Relaxed structures from a DFT study of V on Si's site at the Si core of the 30° Shockley partial in SiC (F-43m)

They can include metastable forms and reference structures, such as a clean host or a free molecule. Learned potentials proposed many of the starting structures, and made any amorphous part.

The defect in the perfect supercell (C288Si287V, charge +1), relaxed in r2SCAN:
576
Lattice="16.0065 -15.0911 0 16.0065 15.0911 0 0 0 12.3218" pbc="T T T"
C 16.007 -13.204 0
Si 17.786 -12.575 0
C 12.45 -10.69 0
C 17.786 -10.689 0
Si 14.228 -10.06 0
Si 19.563 -10.062 0.001
C 8.893 -8.175 0
C 14.228 -8.175 0
C 19.564 -8.174 0
Si 10.671 -7.545 0
Si 16.006 -7.545 0
Si 21.339 -7.548 0.003
C 10.671 -5.66 0
C 16.006 -5.659 0
C 21.34 -5.659 0.001
Si 7.115 -5.031 0
Si 12.449 -5.031 0
Si 17.782 -5.03 0
Si 23.106 -5.019 0.024
C 7.114 -3.144 0
C 12.45 -3.145 0
C 17.784 -3.144 0
C 23.116 -3.141 0.002
C 28.461 -3.141 0.002
Si 3.56 -2.515 0
Si 8.893 -2.517 0
Si 14.227 -2.516 0
Si 19.559 -2.513 0.001
Si 24.884 -2.505 0.025
C 3.558 -0.629 0
C 8.893 -0.63 0
C 14.228 -0.629 0
C 19.563 -0.628 0
C 24.898 -0.627 0.001
C 30.237 -0.627 0
Si 0.004 0.003 0
Si 5.337 -0.002 0
Si 10.671 -0.003 0
Si 16.005 0 0
Si 21.338 0.003 0.001
Si 26.679 0.004 0.003
C 5.335 1.886 0
C 10.671 1.885 0
C 16.006 1.886 0
C 21.342 1.887 0
C 26.678 1.886 0
Si 7.114 2.51 0
Si 12.45 2.51 0
Si 17.784 2.516 0
Si 23.119 2.517 0
Si 28.457 2.517 0.001
C 7.113 4.399 0
C 12.45 4.399 0.001
C 17.785 4.402 0
C 23.121 4.402 0
Si 8.891 5.018 0.002
Si 14.23 5.027 0
Si 19.564 5.031 0
Si 24.899 5.031 0
C 8.892 6.912 0.002
C 14.228 6.917 0
C 19.564 6.917 0
Si 10.671 7.514 -0.001
Si 16.011 7.545 0
Si 21.343 7.546 0
C 10.687 9.421 0.028
C 16.009 9.432 0.001
C 21.343 9.432 0
Si 12.479 10.072 -0.001
Si 17.79 10.062 0
C 17.787 11.947 0
Si 14.24 12.582 0.002
Si 15.119 -12.575 1.54
C 15.118 -10.689 1.54
C 20.453 -10.69 1.54
Si 11.561 -10.06 1.54
Si 16.896 -10.061 1.54
C 11.561 -8.175 1.54
C 16.896 -8.174 1.54
C 22.231 -8.175 1.54
Si 8.004 -7.545 1.54
Si 13.339 -7.545 1.54
Si 18.672 -7.546 1.541
C 8.004 -5.66 1.54
C 13.339 -5.66 1.54
C 18.673 -5.659 1.54
C 24.007 -5.66 1.544
Si 9.782 -5.031 1.54
Si 15.116 -5.03 1.54
Si 20.446 -5.028 1.545
C 4.447 -3.144 1.54
C 9.782 -3.145 1.54
C 15.117 -3.144 1.54
C 20.45 -3.143 1.541
C 25.788 -3.141 1.544
Si 6.226 -2.516 1.54
Si 11.56 -2.517 1.54
Si 16.893 -2.515 1.54
Si 22.222 -2.509 1.547
Si 27.571 -2.509 1.545
C 0.89 -0.628 1.54
C 6.225 -0.629 1.54
C 11.56 -0.63 1.54
C 16.895 -0.628 1.54
C 22.23 -0.627 1.541
C 27.567 -0.628 1.54
Si 2.67 0 1.54
Si 8.004 -0.003 1.54
Si 13.338 -0.002 1.54
Si 18.672 0.002 1.54
Si 24.006 0.006 1.545
Si 29.348 0.003 1.541
C 2.668 1.887 1.54
C 8.003 1.885 1.54
C 13.339 1.886 1.541
C 18.674 1.887 1.54
C 24.01 1.888 1.54
C 29.346 1.887 1.54
Si 4.447 2.514 1.54
Si 9.782 2.51 1.541
Si 15.117 2.514 1.54
Si 20.451 2.517 1.54
Si 25.788 2.517 1.541
C 9.782 4.399 1.541
C 15.117 4.402 1.54
C 20.453 4.402 1.54
C 25.789 4.401 1.54
Si 6.223 5.027 1.541
Si 11.561 5.022 1.541
Si 16.897 5.03 1.54
Si 22.231 5.032 1.54
C 11.561 6.915 1.542
C 16.896 6.917 1.54
C 22.232 6.917 1.54
Si 7.999 7.54 1.545
Si 13.343 7.543 1.54
Si 18.676 7.546 1.54
C 13.341 9.432 1.542
C 18.675 9.432 1.541
Si 15.126 10.063 1.541
Si 20.455 10.061 1.54
C 15.12 11.948 1.541
Si 16.901 12.578 1.541
Si 25.773 -5.019 1.563
C 16.007 -13.205 3.08
Si 17.786 -12.576 3.081
C 12.45 -10.69 3.08
C 17.785 -10.69 3.08
Si 14.228 -10.06 3.08
Si 19.562 -10.062 3.081
C 8.893 -8.175 3.08
C 14.228 -8.174 3.08
C 19.563 -8.174 3.08
Si 10.671 -7.545 3.08
Si 16.006 -7.546 3.08
Si 21.339 -7.547 3.082
C 10.671 -5.66 3.08
C 16.006 -5.659 3.08
C 21.34 -5.659 3.081
Si 7.115 -5.031 3.08
Si 12.449 -5.031 3.08
Si 17.782 -5.03 3.081
Si 23.112 -5.028 3.087
C 7.115 -3.144 3.08
C 12.45 -3.145 3.08
C 17.784 -3.144 3.08
C 23.119 -3.143 3.081
C 28.457 -3.143 3.08
Si 3.56 -2.515 3.081
Si 8.893 -2.517 3.08
Si 14.227 -2.516 3.08
Si 19.559 -2.513 3.082
Si 24.894 -2.508 3.087
C 3.558 -0.629 3.08
C 8.893 -0.63 3.08
C 14.228 -0.629 3.08
C 19.562 -0.628 3.08
C 24.898 -0.626 3.081
C 30.235 -0.628 3.08
Si 0.002 0.002 3.081
Si 5.337 -0.001 3.081
Si 10.671 -0.003 3.081
Si 16.005 0 3.08
Si 21.338 0.004 3.082
Si 26.678 0.004 3.082
C 5.336 1.886 3.08
C 10.671 1.885 3.081
C 16.006 1.887 3.08
C 21.341 1.888 3.08
C 26.678 1.887 3.08
Si 7.114 2.512 3.081
Si 12.45 2.512 3.081
Si 17.784 2.516 3.08
Si 23.119 2.518 3.081
Si 28.457 2.517 3.081
C 7.114 4.401 3.08
C 12.45 4.401 3.081
C 17.785 4.402 3.08
C 23.121 4.402 3.08
Si 8.891 5.026 3.081
Si 14.229 5.029 3.081
Si 19.564 5.031 3.08
Si 24.899 5.032 3.08
C 8.892 6.916 3.08
C 14.227 6.917 3.08
C 19.564 6.917 3.08
Si 10.669 7.542 3.082
Si 16.009 7.545 3.081
Si 21.343 7.546 3.08
C 10.671 9.432 3.082
C 16.007 9.432 3.081
C 21.343 9.432 3.08
Si 12.452 10.064 3.082
Si 17.788 10.061 3.081
C 17.786 11.947 3.081
Si 14.232 12.579 3.081
Si 15.118 -12.575 4.621
C 15.117 -10.69 4.621
C 20.453 -10.69 4.621
Si 11.561 -10.06 4.621
Si 16.895 -10.061 4.621
C 11.561 -8.175 4.621
C 16.896 -8.175 4.621
C 22.231 -8.175 4.621
Si 8.004 -7.545 4.621
Si 13.339 -7.545 4.621
Si 18.672 -7.546 4.621
C 8.004 -5.66 4.621
C 13.339 -5.659 4.621
C 18.673 -5.659 4.621
C 24.009 -5.659 4.621
Si 9.782 -5.031 4.621
Si 15.116 -5.03 4.621
Si 20.447 -5.029 4.621
Si 25.783 -5.026 4.621
C 4.447 -3.144 4.621
C 9.782 -3.145 4.621
C 15.117 -3.144 4.621
C 20.451 -3.143 4.621
C 25.788 -3.143 4.621
Si 6.226 -2.516 4.621
Si 11.56 -2.517 4.621
Si 16.893 -2.515 4.621
Si 22.226 -2.511 4.621
Si 27.568 -2.511 4.621
C 0.89 -0.629 4.621
C 6.225 -0.629 4.621
C 11.561 -0.63 4.621
C 16.895 -0.629 4.621
C 22.23 -0.627 4.621
C 27.567 -0.628 4.621
Si 2.67 0 4.621
Si 8.004 -0.002 4.621
Si 13.338 -0.002 4.621
Si 18.672 0.002 4.621
Si 24.007 0.005 4.621
Si 29.347 0.003 4.621
C 2.668 1.886 4.621
C 8.004 1.886 4.621
C 13.339 1.886 4.621
C 18.674 1.887 4.621
C 24.009 1.888 4.621
C 29.346 1.887 4.621
Si 4.446 2.514 4.621
Si 9.782 2.512 4.621
Si 15.117 2.514 4.621
Si 20.451 2.517 4.621
Si 25.788 2.518 4.621
C 9.782 4.401 4.621
C 15.117 4.402 4.621
C 20.453 4.402 4.621
C 25.789 4.402 4.621
Si 6.223 5.028 4.621
Si 11.56 5.027 4.621
Si 16.897 5.03 4.621
Si 22.231 5.032 4.621
C 11.56 6.918 4.621
C 16.895 6.917 4.621
C 22.232 6.917 4.621
Si 8 7.543 4.621
Si 13.34 7.545 4.621
Si 18.676 7.546 4.621
C 13.338 9.432 4.621
C 18.675 9.432 4.621
Si 15.12 10.062 4.621
Si 20.455 10.061 4.621
C 15.118 11.947 4.621
Si 16.899 12.577 4.621
C 16.007 -13.205 6.161
Si 17.786 -12.576 6.161
C 12.45 -10.689 6.161
C 17.785 -10.69 6.161
Si 14.228 -10.06 6.161
Si 19.562 -10.062 6.161
C 8.893 -8.175 6.161
C 14.228 -8.174 6.161
C 19.563 -8.175 6.161
Si 10.671 -7.545 6.161
Si 16.006 -7.546 6.161
Si 21.339 -7.547 6.16
C 10.671 -5.66 6.161
C 16.006 -5.659 6.161
C 21.34 -5.659 6.16
Si 7.115 -5.031 6.161
Si 12.449 -5.031 6.161
Si 17.782 -5.03 6.16
Si 23.112 -5.028 6.154
C 7.115 -3.144 6.161
C 12.45 -3.145 6.161
C 17.784 -3.144 6.161
C 23.119 -3.143 6.16
C 28.457 -3.143 6.161
Si 3.56 -2.515 6.161
Si 8.893 -2.517 6.161
Si 14.227 -2.516 6.161
Si 19.559 -2.513 6.16
Si 24.894 -2.508 6.154
C 3.558 -0.629 6.161
C 8.893 -0.63 6.161
C 14.228 -0.629 6.161
C 19.562 -0.628 6.161
C 24.898 -0.626 6.16
C 30.235 -0.628 6.161
Si 0.002 0.002 6.161
Si 5.337 -0.001 6.161
Si 10.671 -0.003 6.161
Si 16.005 0 6.161
Si 21.338 0.004 6.16
Si 26.678 0.004 6.16
C 5.336 1.886 6.161
C 10.671 1.885 6.161
C 16.006 1.887 6.161
C 21.341 1.888 6.161
C 26.678 1.887 6.161
Si 7.114 2.512 6.161
Si 12.45 2.512 6.161
Si 17.784 2.516 6.161
Si 23.119 2.518 6.16
Si 28.457 2.517 6.161
C 7.114 4.401 6.161
C 12.45 4.401 6.16
C 17.785 4.402 6.161
C 23.121 4.402 6.161
Si 8.891 5.026 6.16
Si 14.229 5.029 6.161
Si 19.564 5.031 6.161
Si 24.899 5.032 6.161
C 8.892 6.916 6.161
C 14.227 6.917 6.161
C 19.564 6.917 6.161
Si 10.669 7.542 6.159
Si 16.009 7.545 6.161
Si 21.343 7.546 6.161
C 10.671 9.432 6.159
C 16.007 9.432 6.16
C 21.343 9.432 6.161
Si 12.452 10.064 6.159
Si 17.788 10.061 6.161
C 17.786 11.947 6.16
Si 14.232 12.579 6.16
Si 15.119 -12.575 7.701
C 15.118 -10.689 7.701
C 20.453 -10.69 7.701
Si 11.561 -10.06 7.701
Si 16.896 -10.061 7.701
C 11.561 -8.175 7.701
C 16.896 -8.174 7.701
C 22.231 -8.175 7.701
Si 8.004 -7.545 7.701
Si 13.339 -7.545 7.701
Si 18.672 -7.546 7.701
C 8.004 -5.66 7.701
C 13.339 -5.66 7.701
C 18.673 -5.659 7.701
C 24.007 -5.66 7.697
Si 9.782 -5.031 7.701
Si 15.116 -5.03 7.701
Si 20.446 -5.028 7.697
Si 25.773 -5.019 7.679
C 4.447 -3.144 7.701
C 9.782 -3.145 7.701
C 15.117 -3.144 7.701
C 20.45 -3.143 7.7
C 25.788 -3.141 7.697
Si 6.226 -2.516 7.701
Si 11.56 -2.517 7.701
Si 16.893 -2.515 7.701
Si 22.222 -2.509 7.695
Si 27.57 -2.509 7.697
C 0.89 -0.628 7.701
C 6.225 -0.629 7.701
C 11.56 -0.63 7.701
C 16.895 -0.628 7.701
C 22.23 -0.627 7.7
C 27.567 -0.628 7.701
Si 2.67 0 7.701
Si 8.004 -0.003 7.701
Si 13.338 -0.002 7.701
Si 18.672 0.002 7.701
Si 24.006 0.006 7.697
Si 29.348 0.003 7.7
C 2.668 1.887 7.701
C 8.003 1.885 7.701
C 13.339 1.886 7.701
C 18.674 1.887 7.701
C 24.01 1.888 7.701
C 29.346 1.887 7.701
Si 4.447 2.514 7.701
Si 9.782 2.51 7.7
Si 15.117 2.514 7.701
Si 20.452 2.517 7.701
Si 25.788 2.517 7.701
C 9.782 4.399 7.7
C 15.117 4.402 7.701
C 20.453 4.402 7.701
C 25.789 4.401 7.701
Si 6.223 5.027 7.7
Si 11.561 5.022 7.7
Si 16.897 5.03 7.701
Si 22.231 5.032 7.701
C 11.561 6.915 7.7
C 16.896 6.917 7.701
C 22.232 6.917 7.701
Si 7.999 7.54 7.697
Si 13.343 7.543 7.701
Si 18.676 7.546 7.701
C 13.341 9.432 7.7
C 18.675 9.432 7.701
Si 15.126 10.063 7.7
Si 20.455 10.061 7.701
C 15.12 11.948 7.7
Si 16.901 12.578 7.7
C 16.007 -13.204 9.241
Si 17.786 -12.575 9.241
C 12.45 -10.69 9.241
C 17.786 -10.689 9.241
Si 14.228 -10.06 9.241
Si 19.563 -10.062 9.241
C 8.893 -8.175 9.241
C 14.228 -8.175 9.241
C 19.564 -8.174 9.242
Si 10.671 -7.545 9.241
Si 16.006 -7.545 9.241
Si 21.339 -7.548 9.239
C 10.671 -5.66 9.241
C 16.007 -5.659 9.242
C 21.34 -5.659 9.24
Si 7.115 -5.031 9.241
Si 12.449 -5.031 9.241
Si 17.782 -5.03 9.241
Si 23.106 -5.019 9.217
C 7.114 -3.144 9.241
C 12.45 -3.145 9.241
C 17.784 -3.144 9.242
C 23.116 -3.141 9.239
C 28.461 -3.141 9.239
Si 3.56 -2.515 9.241
Si 8.893 -2.517 9.241
Si 14.227 -2.516 9.241
Si 19.559 -2.513 9.241
Si 24.884 -2.505 9.217
C 3.558 -0.629 9.241
C 8.893 -0.63 9.241
C 14.228 -0.629 9.241
C 19.563 -0.628 9.241
C 24.898 -0.627 9.24
C 30.237 -0.627 9.241
Si 0.004 0.003 9.241
Si 5.337 -0.002 9.241
Si 10.671 -0.003 9.241
Si 16.005 0 9.241
Si 21.339 0.003 9.241
Si 26.679 0.004 9.239
C 5.336 1.886 9.241
C 10.671 1.885 9.241
C 16.006 1.886 9.241
C 21.342 1.887 9.242
C 26.678 1.886 9.242
Si 7.114 2.51 9.241
Si 12.45 2.51 9.241
Si 17.784 2.516 9.241
Si 23.119 2.517 9.241
Si 28.457 2.517 9.241
C 7.113 4.399 9.241
C 12.45 4.4 9.241
C 17.785 4.402 9.241
C 23.121 4.402 9.242
Si 8.891 5.018 9.239
Si 14.23 5.027 9.241
Si 19.564 5.031 9.241
Si 24.899 5.031 9.241
C 8.891 6.912 9.239
C 14.228 6.917 9.241
C 19.564 6.917 9.241
Si 10.671 7.514 9.242
Si 16.011 7.545 9.241
Si 21.343 7.546 9.241
C 10.687 9.421 9.214
C 16.009 9.432 9.241
C 21.343 9.432 9.241
Si 12.479 10.072 9.242
Si 17.79 10.062 9.241
C 17.787 11.947 9.241
Si 14.24 12.582 9.239
Si 15.119 -12.574 10.782
C 15.118 -10.689 10.782
C 20.453 -10.69 10.782
Si 11.561 -10.06 10.782
Si 16.896 -10.06 10.782
C 11.56 -8.175 10.782
C 16.896 -8.174 10.782
C 22.23 -8.176 10.782
Si 8.004 -7.545 10.782
Si 13.339 -7.545 10.782
Si 18.673 -7.546 10.782
C 8.004 -5.66 10.782
C 13.339 -5.66 10.782
C 18.675 -5.659 10.782
C 23.979 -5.67 10.782
Si 9.782 -5.031 10.782
Si 15.116 -5.03 10.782
Si 20.448 -5.028 10.782
V 25.788 -5.03 10.782
C 4.447 -3.144 10.782
C 9.782 -3.145 10.782
C 15.117 -3.144 10.782
C 20.452 -3.143 10.782
C 25.788 -3.111 10.782
Si 6.226 -2.516 10.782
Si 11.56 -2.517 10.782
Si 16.893 -2.515 10.782
Si 22.224 -2.509 10.782
Si 27.597 -2.505 10.782
C 0.891 -0.628 10.782
C 6.225 -0.629 10.782
C 11.56 -0.63 10.782
C 16.895 -0.629 10.782
C 22.231 -0.628 10.782
C 27.568 -0.627 10.782
Si 2.67 0 10.782
Si 8.004 -0.003 10.782
Si 13.339 -0.002 10.782
Si 18.672 0.001 10.782
Si 24.006 0.004 10.782
Si 29.353 0.005 10.782
C 2.668 1.887 10.782
C 8.003 1.885 10.782
C 13.339 1.886 10.782
C 18.674 1.887 10.782
C 24.01 1.886 10.782
C 29.346 1.887 10.782
Si 4.446 2.513 10.782
Si 9.782 2.509 10.782
Si 15.118 2.514 10.782
Si 20.451 2.517 10.782
Si 25.788 2.517 10.782
C 9.782 4.399 10.782
C 15.117 4.402 10.782
C 20.453 4.402 10.782
C 25.788 4.401 10.782
Si 6.223 5.022 10.782
Si 11.563 5.018 10.782
Si 16.897 5.03 10.782
Si 22.231 5.031 10.782
C 11.563 6.912 10.782
C 16.896 6.917 10.782
C 22.231 6.917 10.782
Si 8.004 7.515 10.782
Si 13.346 7.541 10.782
Si 18.677 7.546 10.782
C 13.345 9.431 10.782
C 18.675 9.432 10.782
Si 15.13 10.063 10.781
Si 20.455 10.061 10.782
C 15.12 11.948 10.782
Si 16.902 12.578 10.782
